First-principles data

Within r2SCAN meta-GGA, La5Mg3 (Cmmm, No. 65) is found to have a mean Bader atomic volume of lanthanum of 34.8 Å³ and a mean Bader atomic volume of magnesium of 30.6 Å³.